Calculations on HfRu2Ga (P4/mmm) with rSCAN yield an enthalpy of formation of -0.67 eV atom⁻¹. With TM, we obtain for BaBe2PAs (I4mm) an enthalpy of formation of -0.71 eV atom⁻¹. Calculations on HfTiZn (P4/nmm) with DFT-PBEsol yield an enthalpy of formation of -0.01 eV atom⁻¹. Calculations on CsLi₂Sb (Pmmn) with DFT-r2SCAN yield an enthalpy of formation of -0.71 eV atom⁻¹. Calculations on SiSSe (P21/c) with HSE06+D3(BJ) yield an enthalpy of formation of -0.67 eV atom⁻¹. With DFT (LDA), we obtain for MnPtSe4 (P-1) (remark: doubtful: it includes the strain energy of another functional's geometry) an enthalpy of formation of -0.28 eV atom⁻¹. Calculations on Pt₇Au (Fm-3m) with DFT-HSE06 yield an enthalpy of formation of 0.01 eV atom⁻¹. With PET-OMAD-S (machine-learned potential), we obtain for ordered In₀.₄Ga₀.₄Al₀.₂P (R3m) an enthalpy of formation of -0.33 eV atom⁻¹. Calculations on Mg₂SnO₄ (Imma) with SevenNet-l3i5 (machine-learned potential) yield an enthalpy of formation of -2.20 eV atom⁻¹. With PBEsol+D3, we obtain for Cu2C4N2H4IBr (P1) an enthalpy of formation of -0.10 eV atom⁻¹. Calculations on CaCu₂O₄ (Pmna) with DFT-PBEsol yield an enthalpy of formation of -1.32 eV atom⁻¹. Calculations on HfPd3Zn2 (P4/mmm) with DFT (LDA) (remark: doubtful: it includes the strain energy of another functional's geometry) yield an enthalpy of formation of -0.66 eV atom⁻¹. Calculations on Y2ZrIn2 (Immm) with LAK (remark: doubtful: it includes the strain energy of another functional's geometry) yield an enthalpy of formation of -0.34 eV atom⁻¹. Calculations on In₆NP₂As₃ (P3m1) with DFT-r2SCAN yield an enthalpy of formation of -0.21 eV atom⁻¹. Calculations on CaCdAl₈O₁₄ (C2) with DFT-HSE06 yield an enthalpy of formation of -2.99 eV atom⁻¹. With SCAN, we obtain for Ca₂SeH₂ (I4/mmm) an enthalpy of formation of -1.27 eV atom⁻¹.